Calculations on a neutral Rh-on-Ga antisite in RhPt2Ga2 [P-3m1] (45-atom cell, from the pure elements) with r2SCAN yield a defect formation enthalpy ΔHf of 3.05 eV. With PBEsol, we obtain for Zr8Bi(001) surface [I4/mmm] (4.2 Å film) (remark: doubtful) a DOS near EF (about ±0.2 eV) of 1.040 states/eV per atom. Calculations on MgY2Cu2(100) surface [P4/mbm] (11.4 Å film) with r2SCAN yield a calculated band gap Eg of 0.00 eV. With rev-vdW-DF2, we obtain for Ag7HgAl4 [P1] (close pair) a DOS near EF (about ±0.4 eV) of 0.264 states/eV per atom. Calculations on Ca6NiAs2 [P-62m] with HISS yield a calculated band gap Eg of 0.00 eV. Calculations on a neutral O vacancy in CsGeO6I [P312] (27-atom cell) with revPBE0 yield a calculated widest DOS gap near the Fermi level EF of 4.566 eV and a calculated E_LUMO − E_HOMO of 4.566 eV. With OFR2, we obtain for the neutral La self-interstitial in La8As5S3 [R-3m] (32-atom cell) a DOS near EF (about ±0.4 eV) of 0.430 states/eV per atom. With HSE06, we obtain for the neutral Te self-interstitial in MgMnTeO6 [P312] (27-atom cell) (remark: not the ground state) a calculated widest DOS gap near the Fermi level EF of 0.603 eV, a calculated E_LUMO − E_HOMO of 0.552 eV, a net spin magnetization integrated over the cell of 7 Bohr magnetons and a largest local spin magnetic moment μ_spin of 2.554 Bohr magnetons. With PBEsol, we obtain for SrCa2LaNi8 [R3m] a cell volume per atom of 15.3 Å³/atom. With rMS-RPBEl, we obtain for a (001) thin film of CrAl12 (about 8 Å thick) an electron spin polarization in an energy window around EF of -0.35 % and a largest local spin magnetic moment μ_spin of 1.843 Bohr magnetons. With vdW-DF2, we obtain for Ba2CaRuO6(110) surface [Fm-3m] (11.7 Å film) (remark: not the ground state; doubtful: it includes the strain energy of another functional's geometry) a surface energy γ of 1.16 J/m2. Calculations on Mg4Se2IBr3 [Cm] with PET-OMAD-S+D3(BJ) (machine-learned potential) yield an incompressibility of 34 GPa. With HSE06, we obtain for Rh4InSe8(001) surface [F-43m] (15.8 Å film) a calculated band gap Eg of 0.00 eV. Calculations on a (001) thin film of LaSn (about 13 Å thick, with Ba for the outermost La) with vdW-DF3-opt1 yield a DOS near EF (about ±0.2 eV) of 0.910 states/eV per atom. With PET-MAD-S 1.6 (machine-learned potential), we obtain for ZnCd2In3P3Se3 [Cm] a ΔHf of -0.57 eV atom⁻¹. Calculations on Ag2CuAsS4 [I-4] with HSE06 yield a calculated widest DOS gap near the Fermi level EF of 1.378 eV and a calculated E_LUMO − E_HOMO of 1.378 eV.